Calculated properties

With r²SCAN, we obtain for Ba3MoN3 (R-3) a V/N of 23 Å^3/atom. Calculations on the (331) surface of Dy2Rh6B (Fm-3m) with r²SCAN yield a γ_surf of 2.3 J/m². With r2SCAN+rVV10, we obtain for RbZnScS3 (Cmcm) a net magnetic moment μ of 0.0 μB/atom. Calculations on Pd14AgSn (P4/mmm) with r²SCAN yield a net magnetic moment μ of 0.0 μB/atom. With r2SCAN+rVV10, we obtain for In4GeTe4 (I-4) a B0 of 31 GPa. Calculations on LaPtInH2 (P63/mmc) with r²SCAN yield a V/N of 16 Å^3/atom. With r²SCAN, we obtain for BaCdO2 (Pnma) a volumetric mass density of 6.91 g/cc, a decomposition energy (negative if stable) of -22 meV per atom and a cohesive energy of 4.25 eV/atom. Calculations on Ba24MnMo7O48 (P1) with r²SCAN yield a modulus of elasticity in shear of 39 GPa and an E of 103 GPa. With r2SCAN+rVV10, we obtain for copper magnesium tin selenide (Cu2MgSnSe4) (I-4) a volumetric mass density of 5.14 g/cc, a decomposition energy (negative if stable) of 30 meV per atom and a cohesive energy of 3.64 eV/atom. In experiments on Cu2MgSnSe4 (tetragonal, I-42m), the density is 5.188 g/cm³ (directly measured density). With r2SCAN, against HSE06's band edges, we obtain for Rh replacing Sn in BeSnAsP (Cc) a donor level below the CBM of 1.13 eV, an acceptor CTL w.r.t. VBM of 0.84 eV and an energy separation between the deepest defect level and the nearest band edge of 0.55 eV. Calculations on magnesium indium sulfide (MgIn2S4) (P4_122) with DD-RSH-CAM with spin-orbit coupling yield a theoretical band gap of 2.5 eV. Calculations on V5Te4 (C2/m) with r2SCAN+rVV10 yield a B0 of 54 GPa. With r²SCAN, we obtain for a neutral vacancy on the Cu sublattice in CBTS (BaCu2SnS4) (P3_121) a change in net magnetic moment per vacancy of 0.00 μB. Calculations on ZnTiN2 (Pna21) with HSE yield a ΔHf of -1.0 eV/atom. With r²SCAN, we obtain for a Hf3Mn2Ga6(102) slab (Pmmn) a γ_surf of 1.6 J/m². With an estimate of Ce³⁺'s light (r2SCAN+U ΔSCF and a learned potential's force constants), we obtain for BABF (BaAl(BO3)F2) (P-62c) a predicted Stokes shift ΔS of the Ce³⁺ activator of 0.89 eV and a predicted full width at half maximum of each of the two Ce³⁺ emission sub-bands at 300 K of 369 meV. With r2SCAN+rVV10, we obtain for Li2BaAu (R3m) a net magnetic moment μ of 0.0 μB/atom. With r²SCAN, we obtain for a Sm2Ir3Ga9(310) slab (Cmcm) a γ_surf of 1.4 J/m². With r²SCAN, we obtain for LuMg2Ir (Cmcm) a B0 of 81 GPa. Calculations on Y3InO6 (R-3) with r2SCAN (on a learned potential's structures, which DFT didn't relax again where its forces were small, with any size correction from that potential's own relaxations) yield a lowest energy barrier for long-range migration of interstitial H of 0.697 eV. Calculations on L12 ZrIr3 (Pm-3m) with r²SCAN yield a B0 of 290 GPa. With r2SCAN+rVV10, we obtain for the Cu interstitial in Hg3BeTe4 (P-43m) (remark: may include the filling of a band) a single-atom copper binding energy in the host of -1.52 eV. Calculations on Hf2FeSi2 (C2/m) with r²SCAN yield a volumetric mass density of 9.95 g/cc, a decomposition energy (negative if stable) of 8 meV per atom, a cohesive energy of 6.09 eV/atom and a total DOS at the Fermi energy of 0.45 per eV per atom. With r²SCAN, we obtain for a CdBeSe2(320) slab (Pna2_1) a γ_surf of 0.4 J/m².